Computed values

formula, functional, remark, result, observed
GaAs/Al0.25Ga0.75As0.0625P0.9375 on GaAs(001), HSE06 + SOC, -, conduction band offset of Al0.25Ga0.75As0.0625P0.9375 with respect to GaAs -0.00510 eV; valence band offset of GaAs with respect to Al0.25Ga0.75As0.0625P0.9375 0.405 eV; theoretical band gap E_g of GaAs 1.30 eV; theoretical band gap E_g of Al0.25Ga0.75As0.0625P0.9375 1.70 eV, -
In0.5Ga0.5As/In0.5Al0.5As on In0.5Ga0.5As(110), HSE06 + SOC, -, conduction band offset of In0.5Al0.5As with respect to In0.5Ga0.5As 0.502 eV; valence band offset of In0.5Ga0.5As with respect to In0.5Al0.5As 0.264 eV; theoretical band gap E_g of In0.5Ga0.5As 0.680 eV; theoretical band gap E_g of In0.5Al0.5As 1.45 eV, -
GaSb/In0.25Al0.5Ga0.25As0.5625Sb0.4375 heterostructure on GaSb(001), HSE06 + SOC, -, conduction band offset of In0.25Al0.5Ga0.25As0.5625Sb0.4375 with respect to GaSb -0.0695 eV; valence band offset of GaSb with respect to In0.25Al0.5Ga0.25As0.5625Sb0.4375 0.441 eV; theoretical band gap E_g of GaSb 0.589 eV; theoretical band gap E_g of In0.25Al0.5Ga0.25As0.5625Sb0.4375 0.961 eV, -
β-In0.25Al0.75GaO3/β-Al1.5In0.25Ga0.25O3 heterostructure on β-Ga2O3(001), a dielectric-dependent hybrid + SOC, -, conduction band offset of β-Al1.5In0.25Ga0.25O3 with respect to β-In0.25Al0.75GaO3 0.424 eV; theoretical band gap E_g of β-In0.25Al0.75GaO3 5.50 eV; theoretical band gap E_g of β-Al1.5In0.25Ga0.25O3 6.21 eV, -
Al0.9375Ga0.0625As0.1875Sb0.8125/GaSb0.9375As0.0625 heterostructure on GaSb(001), HSE06 + SOC, -, conduction band offset of GaSb0.9375As0.0625 with respect to Al0.9375Ga0.0625As0.1875Sb0.8125 -0.426 eV; valence band offset of Al0.9375Ga0.0625As0.1875Sb0.8125 with respect to GaSb0.9375As0.0625 -0.498 eV; theoretical band gap E_g of Al0.9375Ga0.0625As0.1875Sb0.8125 1.42 eV; theoretical band gap E_g of GaSb0.9375As0.0625 0.500 eV, -
GaAs/In0.1875Ga0.8125As0.625P0.375 heterostructure on GaAs(001), HSE06 + SOC, -, conduction band offset of In0.1875Ga0.8125As0.625P0.375 with respect to GaAs 0.0252 eV; valence band offset of GaAs with respect to In0.1875Ga0.8125As0.625P0.375 0.131 eV; theoretical band gap E_g of GaAs 1.30 eV; theoretical band gap E_g of In0.1875Ga0.8125As0.625P0.375 1.46 eV, -
Al0.5In0.5As/InP heterostructure on Al0.5In0.5As(001), HSE06 + SOC, -, conduction band offset of InP with respect to Al0.5In0.5As -0.222 eV; valence band offset of Al0.5In0.5As with respect to InP 0.167 eV; theoretical band gap E_g of Al0.5In0.5As 1.44 eV; theoretical band gap E_g of InP 1.39 eV, -
Ga0.875In0.125As/InP heterostructure on InP(001), HSE06 + SOC, -, conduction band offset of InP with respect to Ga0.875In0.125As 0.192 eV; valence band offset of Ga0.875In0.125As with respect to InP 0.576 eV; theoretical band gap E_g of Ga0.875In0.125As 0.616 eV; theoretical band gap E_g of InP 1.38 eV, -
β-In0.25Al0.75GaO3/β-Ga2O3 heterostructure on β-Al0.25In0.25Ga1.5O3(001), a dielectric-dependent hybrid + SOC, -, conduction band offset of β-Ga2O3 with respect to β-In0.25Al0.75GaO3 -0.439 eV; theoretical band gap E_g of β-In0.25Al0.75GaO3 5.37 eV; theoretical band gap E_g of β-Ga2O3 4.90 eV, -
Ga0.125In0.875As/In0.0625Al0.5Ga0.4375As0.6875Sb0.3125 heterostructure on InP(001), HSE06 + SOC, -, conduction band offset of In0.0625Al0.5Ga0.4375As0.6875Sb0.3125 with respect to Ga0.125In0.875As 0.935 eV; valence band offset of Ga0.125In0.875As with respect to In0.0625Al0.5Ga0.4375As0.6875Sb0.3125 0.00258 eV; theoretical band gap E_g of Ga0.125In0.875As 0.369 eV; theoretical band gap E_g of In0.0625Al0.5Ga0.4375As0.6875Sb0.3125 1.31 eV, -
β-Al0.25In0.5Ga1.25O3/β-AlGaO3 on β-Ga2O3(010), a dielectric-dependent hybrid + SOC, -, conduction band offset of β-AlGaO3 with respect to β-Al0.25In0.5Ga1.25O3 1.40 eV; theoretical band gap E_g of β-Al0.25In0.5Ga1.25O3 4.58 eV; theoretical band gap E_g of β-AlGaO3 6.12 eV, -
GaSb/In0.3125Ga0.6875As0.75Sb0.25 on GaSb(001), HSE06 + SOC, -, conduction band offset of In0.3125Ga0.6875As0.75Sb0.25 with respect to GaSb -0.693 eV; valence band offset of GaSb with respect to In0.3125Ga0.6875As0.75Sb0.25 0.186 eV; theoretical band gap E_g of GaSb 0.589 eV; theoretical band gap E_g of In0.3125Ga0.6875As0.75Sb0.25 0.0826 eV, -
CdSe/Zn0.5625Mg0.4375S0.4375Te0.5625 heterostructure on ZnTe(110), HSE06 + SOC, -, conduction band offset of Zn0.5625Mg0.4375S0.4375Te0.5625 with respect to CdSe 0.893 eV; valence band offset of CdSe with respect to Zn0.5625Mg0.4375S0.4375Te0.5625 -0.435 eV; theoretical band gap E_g of CdSe 1.38 eV; theoretical band gap E_g of Zn0.5625Mg0.4375S0.4375Te0.5625 1.84 eV, -
ZnSe0.4375Te0.5625/Cd0.0625Mg0.9375Se on CdSe(001), HSE06 + SOC, -, conduction band offset of Cd0.0625Mg0.9375Se with respect to ZnSe0.4375Te0.5625 0.174 eV; valence band offset of ZnSe0.4375Te0.5625 with respect to Cd0.0625Mg0.9375Se 1.33 eV; theoretical band gap E_g of ZnSe0.4375Te0.5625 1.65 eV; theoretical band gap E_g of Cd0.0625Mg0.9375Se 3.16 eV, -
Al0.25In0.75P/Al0.6875In0.3125As heterostructure on In0.1875Ga0.8125As(001), HSE06 + SOC, -, conduction band offset of Al0.6875In0.3125As with respect to Al0.25In0.75P 0.172 eV; valence band offset of Al0.25In0.75P with respect to Al0.6875In0.3125As -0.272 eV; theoretical band gap E_g of Al0.25In0.75P 1.98 eV; theoretical band gap E_g of Al0.6875In0.3125As 1.88 eV, -
Ge0.96875Si0.03125/Ge0.375Si0.625 heterostructure on Ge0.9Sn0.1(001), HSE06 + SOC, -, conduction band offset of Ge0.375Si0.625 with respect to Ge0.96875Si0.03125 -0.500 eV; valence band offset of Ge0.96875Si0.03125 with respect to Ge0.375Si0.625 0.282 eV; theoretical band gap E_g of Ge0.96875Si0.03125 0.548 eV; theoretical band gap E_g of Ge0.375Si0.625 0.330 eV, -
Cd0.8125Zn0.1875Se/Zn0.375Cd0.25Mg0.375Se heterostructure on ZnTe(001), HSE06 + SOC, -, conduction band offset of Zn0.375Cd0.25Mg0.375Se with respect to Cd0.8125Zn0.1875Se 0.545 eV; valence band offset of Cd0.8125Zn0.1875Se with respect to Zn0.375Cd0.25Mg0.375Se 0.171 eV; theoretical band gap E_g of Cd0.8125Zn0.1875Se 1.46 eV; theoretical band gap E_g of Zn0.375Cd0.25Mg0.375Se 2.17 eV, -
BaTiO3/Sr0.5Ba0.5HfO3 heterostructure on SrZr0.5Sn0.5O3(001), a dielectric-dependent hybrid + SOC, this method failed a lab check: barrier for electrons, conduction band offset of Sr0.5Ba0.5HfO3 with respect to BaTiO3 2.14 eV, -
InP/CdS heterostructure on AlP0.5Sb0.5(110), HSE06 + SOC, this method failed a lab check: barrier for electrons, conduction band offset of CdS with respect to InP -0.284 eV, "the interface of InP with CdS: conduction band offset = 0.3 eV (in size, (100) face, crystalline CdS on InP(100), photoemission)"
In0.1875Al0.125Ga0.6875N/Ga0.5Al0.5N heterostructure on GaN(0001), HSE06 + SOC, -, conduction band offset of Ga0.5Al0.5N with respect to In0.1875Al0.125Ga0.6875N 0.925 eV; theoretical band gap E_g of In0.1875Al0.125Ga0.6875N 2.76 eV; theoretical band gap E_g of Ga0.5Al0.5N 4.12 eV, -
Cd0.625Zn0.375Se/Hg0.125Zn0.5625Cd0.1875Mg0.125S0.125Se0.875 heterostructure on InP(001), HSE06 + SOC, -, conduction band offset of Hg0.125Zn0.5625Cd0.1875Mg0.125S0.125Se0.875 with respect to Cd0.625Zn0.375Se 0.109 eV; valence band offset of Cd0.625Zn0.375Se with respect to Hg0.125Zn0.5625Cd0.1875Mg0.125S0.125Se0.875 0.0179 eV; theoretical band gap E_g of Cd0.625Zn0.375Se 1.62 eV; theoretical band gap E_g of Hg0.125Zn0.5625Cd0.1875Mg0.125S0.125Se0.875 1.74 eV, -
Si/Ge0.5Si0.5 heterostructure on Ge(001), HSE06 + SOC, -, conduction band offset of Ge0.5Si0.5 with respect to Si 0.435 eV; valence band offset of Si with respect to Ge0.5Si0.5 -0.236 eV; theoretical band gap E_g of Si 0.469 eV; theoretical band gap E_g of Ge0.5Si0.5 0.668 eV, "the interface of Si with Si0.5Ge0.5: conduction band offset = 30 meV, or 0.03 eV (Si0.5Ge0.5's edge is the higher, film, strained, on unstrained Si (y = 0), error 60 meV, in situ x-ray photoemission), valence band offset = 240 meV (Si0.5Ge0.5's edge is the higher, film, strained, on Si0.75Ge0.25 buffer, error 60 meV, in situ x-ray photoemission)"
Ga0.9375Al0.0625As/Al0.1875Ga0.8125As0.625P0.375 heterostructure on Ga0.9375Al0.0625As(001), HSE06 + SOC, -, conduction band offset of Al0.1875Ga0.8125As0.625P0.375 with respect to Ga0.9375Al0.0625As 0.257 eV; valence band offset of Ga0.9375Al0.0625As with respect to Al0.1875Ga0.8125As0.625P0.375 0.183 eV; theoretical band gap E_g of Ga0.9375Al0.0625As 1.38 eV; theoretical band gap E_g of Al0.1875Ga0.8125As0.625P0.375 1.82 eV, -
Cd0.875Zn0.125Te/Mg0.4375Hg0.5625Te heterostructure on Zn0.25Cd0.75Te(001), HSE06 + SOC, -, conduction band offset of Mg0.4375Hg0.5625Te with respect to Cd0.875Zn0.125Te -0.323 eV; valence band offset of Cd0.875Zn0.125Te with respect to Mg0.4375Hg0.5625Te 0.00179 eV; theoretical band gap E_g of Cd0.875Zn0.125Te 1.30 eV; theoretical band gap E_g of Mg0.4375Hg0.5625Te 0.982 eV, -